Q: What does r2SCAN meta-GGA give for the (111) surface of Mg2Al4Si5O18 (Cccm) (ending in half a plane of O over O and Mg)?
A: The Δz of surface O (positive away from the slab center) is -0.20 angstrom.

Task: estimate the r2SCAN meta-GGA result for the (001) facet of Cu2CdSiTe2S2 (C2) (a half-occupied layer of Cd termination above Te).
Answer: Δz of surface Cd (positive away from the slab center) -0.98 angstrom

Q: What does r2SCAN meta-GGA give for the (110) facet of Zr3TiO (Pm-3m) (a half-occupied layer of Zr termination above ZrTiO)?
A: The Δz of surface Zr (positive away from the slab center) is -0.53 angstrom.

Q: What does r2SCAN meta-GGA give for the (011) surface of V2P5O16 (P2/c) (ending in O over O (out of PO), O, P (out of PO) and PO)?
A: The Δz of surface O (positive away from the slab center) is 0.06 angstrom.